First-principles data

Q: What does AM05 give for defect chalcopyrite HgGa2S4 (I-4, #82)?
A: The lattice constant a is 5.557 Å and the lattice constant c is 10.297 Å.
In experiments on it, a = 5.507, c = 10.23 Å (tetragonal).